We ran HSE06 hybrid DFT on Pd4AuSn (100) (C2/m) (4.2 Å film) and found that its theoretical band gap E_g is 0.0 eV. We ran r2SCAN meta-GGA on Zr2TiGe2 (101) (P4/mbm) (11.6 Å film) and found that its theoretical band gap E_g is 0.0 eV. When Pb2SeO4F2 (110) (C2/c) (8.7 Å film) is calculated with r²SCAN+rVV10, the theoretical band gap E_g is 3.9 eV. When a slab cut parallel to the (110) plane of Sr2CaMg3 (about 9 Å thick (on the ordered crystal's own axes)) is calculated with EV93, the theoretical band gap E_g is 0.0 eV. When CoTi2S4 (001) (C2/m) (10.2 Å film) is calculated with HISS, the theoretical band gap E_g is 0.0 eV. When an ultrathin sheet of Sn2S3Te (Pmc21) (1 layer) is calculated with HSE06+D3(BJ), the theoretical band gap E_g is 0.5 eV. We ran r2SCAN meta-GGA on Ti5NbRu6 (Immm) and found that its theoretical band gap E_g is 0.0 eV. When a (010) film of CN (about 11 Å thick, with Si for the outermost C) is calculated with HSE06 hybrid DFT, the theoretical band gap E_g is 0.0 eV. When a sheet of Te2O3F2 (P-1) (1 layer) is calculated with r²SCAN+rVV10, the theoretical band gap E_g is 4.0 eV. When a slab cut parallel to the (10-10) plane of CaHgSn (about 8 Å thick) is calculated with HISS+SOC, the theoretical band gap E_g is 0.0 eV. When La3IrPd2Sn3 (10-10) (P-62m) (19.6 Å film) is calculated with BEEF-vdW, the theoretical band gap E_g is 0.0 eV. We ran HISS on Fe7Si (100) (I4/mmm) (5.9 Å film) and found that its theoretical band gap E_g is 0.0 eV. When Hf4InSn (P4/mcc) is calculated with r²SCAN+SOC, the theoretical band gap E_g is 0.0 eV. When Ag2Ga2TeSe3 (P1) is calculated with r2SCAN meta-GGA, the theoretical band gap E_g is 0.0 eV. We ran HISS on the (11-20) surface of BaCaS2 (P63/mmc) (10.4 Å film) and found that its theoretical band gap E_g is 3.3 eV. When the (11-20) surface of MgLaNi2As2 (P-3m1) (8.2 Å film) is calculated with r²SCAN+rVV10, the theoretical band gap E_g is 0.0 eV. When RhPt4Al5 (110) (P4/m) (19.1 Å film) is calculated with r²SCAN+SOC, the theoretical band gap E_g is 0.0 eV. We ran GW (G0W0@r²SCAN) on Sr3In2As4 (C2/m) and found that its theoretical band gap E_g is 0.8 eV. When HfTiCu (110) (P4/mmm) (8.6 Å film) is calculated with HSE06 hybrid DFT, the theoretical band gap E_g is 0.0 eV. We ran HSE06 hybrid DFT on SrMgGe (Pnma) and found that its theoretical band gap E_g is 0.4 eV. When ZrIrAs (P-62m) is calculated with OFR2, the theoretical band gap E_g is 0.0 eV. We ran HSE06 hybrid DFT on Hf5TaW2C8 (P2/m) and found that its theoretical band gap E_g is 0.0 eV. We ran r²SCAN+SOC on Pd8AuIn2 (Immm) and found that its theoretical band gap E_g is 0.0 eV. When Ni7Zn3 (010) (C2/m) (3.6 Å film) is calculated with HSE06 hybrid DFT, the theoretical band gap E_g is 0.0 eV.